{"compound": "bare (010) surface of NiSi (space group Pnma, b < a and b < c)", "system": "surface Ni atom (bonded to 6 Si, and to Ti of the adsorbate; 1.4 Å below the adsorbate-free surface's top heavy atom) beside intact adsorbed Ti(OMe)4, coverage 0.89 per nm²", "method": "r2SCAN ΔSCF on r2SCAN+rVV10 geometries", "remark": "its lab check passed, but had no case like this; the thin slab distorts; the surface is metastable, as it has a lower form; partly dissociated, with a bond stretched by over 18%", "Ni 2p3/2 relative binding energy (substrate line set to zero) [eV]": -0.24, "Ni 2p3/2 initial-state shift vs. the substrate line [eV]": -0.20, "core-hole screening contribution to the Ni 2p3/2 BE shift relative to the substrate signal [eV]": -0.04}
{"compound": "β-Si3N4 (0001) facet functionalized with NH2 at 6.0/nm² and NH at 6.0/nm²", "system": "Ni atom (in C5H5Ni; bonded to 2 C, and to 3 N of the surface) of the adsorbed product of the step N-H* + NiCp2 → N-Ni(C5H5)* + CpH, coverage 0.67 per nm²", "method": "PBEsol ΔSCF on r2SCAN+rVV10 geometries", "remark": "not checked against measurements; the product may have lower forms; less sure, as electrons probably drifted into a level that the hole pulls down; functionals disagree widely; less sure for a transition metal in a compound", "Ni 2p3/2 BE shift from Ni with 4 bonded C neighbors in Ni(CO)4 vapor [eV]": -4.94}
{"compound": "α-cristobalite SiO2(101) with 4.9 single silanols per nm²", "system": "Ni atom (in C5H5Ni; bonded to 5 C, and to O of the surface) of the adsorbed product of the step O-H* + NiCp2 → O-Ni(C5H5)* + CpH, coverage 0.61 per nm²", "method": "PBEsol ΔSCF on r2SCAN+rVV10 geometries", "remark": "not checked against measurements; the product may have lower forms; less sure, as electrons probably drifted into a level that the hole pulls down; about the mean of a spin-split line; functionals disagree widely; less sure for a transition metal in a compound", "Ni 2p3/2 BE shift from Ni with 4 bonded C neighbors in Ni(CO)4 vapor [eV]": -1.52}
{"compound": "pristine iridium (111) substrate", "system": "Ni atom (in C3NiO3; bonded to 3 C, and to 3 Ir of the surface) of the adsorbed product of the step Ni(CO)4 → Ni(CO)3* + CO*, coverage 0.98 per nm²", "method": "PBEsol ΔSCF on r2SCAN+rVV10 geometries", "remark": "not checked against measurements; the product may have lower forms; less sure for a transition metal in a compound", "work-function-corrected Ni 2p3/2 binding energy shift vs. Ni with 4 bonded C neighbours in Ni(CO)4 vapour (Φ of the adsorbate-free surface added) [eV]": -3.15}
{"compound": "pristine RuAl (110) facet", "system": "Ni atom (bonded to 4 C, and to 2 Al and 2 Ru of the surface) of intact adsorbed NiCp2, coverage 1.00 per nm²", "method": "r2SCAN ΔSCF on r2SCAN+rVV10 geometries", "remark": "not checked against measurements; partly dissociated, with a bond stretched by over 18%; less sure for a transition metal in a compound", "work-function-corrected Ni 2p3/2 binding energy shift vs. Ni with 4 bonded C neighbours in Ni(CO)4 vapour (Φ of the adsorbate-free surface added) [eV]": -4.58, "initial-state Ni 2p3/2 binding energy shift (vs. Ni bound to 4 C in gaseous Ni(CO)4, work function of the adsorbate-free surface added) [eV]": -1.94, "final-state (FS) term of the Ni 2p3/2 CLS (ref. Ni bound to 4 C in Ni(CO)4 gas, adsorbate-free surface WF added) [eV]": -2.64}